DFT results

Li2FeInO4 (space group Pmm2) by r²SCAN -> volume 11.7 Å^3/atom
RbAg2VS4 (space group I-42m) by r2SCAN+rVV10 -> enthalpy of formation -0.77 eV per atom
Ac2BiPo (space group P4/mmm), wavelength: 633, thickness: 10 by r2SCAN, from the optical spectrum -> plasma frequency of the conduction electrons 3.75 eV
Nb4Mo2ZnSn (space group Pmmm) by r²SCAN -> calculated energy gap 0.00 eV
MgPt2Be (space group P4/mmm) by r²SCAN -> ρ_calc 13.13 g/cm^3, formation energy with respect to competing phases 12 meV/atom, cohesive energy of the solid 5.06 eV per atom, density of states at the Fermi energy 0.21 per eV per atom
TaWSi4 (space group Cmmm, no. 65) by r2SCAN, from the optical spectrum -> plasma frequency of the conduction electrons 4.43 eV
HfMnB4 (space group P6/mmm) by DFT-LDA -> TDDFT absorption depth at 30.4 nm 12.9 nm, TDDFT absorption depth at 58.4 nm 7.4 nm, reflectance at a wavelength of 30.4 nm from time-dependent density functional theory 1.64 %, reflectance at a wavelength of 58.4 nm from time-dependent density functional theory 30.0 %
Zn2BeWN4 (space group Pc, no. 7) by HSE -> calculated smallest direct gap 4.14 eV, calculated band-gap energy (incl. SOC) 3.94 eV